Simulation summary

Task: estimate the HISS result for the •Si≡Si3 defect near the SiO2/Si(001) interface (0.8 Å into the Si from interface 2) (remark: one site in one model; the same calculation in HSE06 failed its lab check).
Answer: E(0/-1) − EV, with EV of Si 1.15 eV

Q: What does r²SCAN give for a silicon dangling bond with three silicon back bonds near the interface of aluminum-doped HfO2 on SiO2/Si(001) (0.7 Å into the Si from interface 4, the lower (001) face of Si against SiO2) (remark: one site in one model; the same calculation in HSE06 failed its lab check)?
A: The E(0/-1) − EV, with EV of Si is 0.68 eV.

Task: estimate the HSE result for near-interface H interstitial in Si4O5N2/Si(001) (8.2 Å into the Si from interface 2, bonded to 2 Si at charge +1, bonded to 1 Si at charge -1) (remark: one site in one model; a metastable level; this method missed its lab check).
Answer: E(+1/0) − EV, with EV of Si 0.91 eV, (+1/0) charge transition level below the CBM of Si 0.22 eV, thermodynamic charge-state transition energy (+1/0) measured from the valence band top of amorphous Si4O5N2 3.09 eV, E_CBM(a-Si4O5N2) − ε(+1/0) 2.91 eV, E(0/-1) − EV, with EV of Si 0.76 eV and (0/-1) charge transition level below the CBM of Si 0.37 eV

Task: estimate the r²SCAN result for interstitial H near the interface of Si3N4 on Si(001) (1.5 Å into the amorphous Si3N4 from interface 1, bonded to 1 N at charge +1, bonded to 1 Si at charge -1) (remark: one site in one model; the same calculation in HSE06 missed its lab check).
Answer: E(+1/-1) − EV, with EV of Si 0.58 eV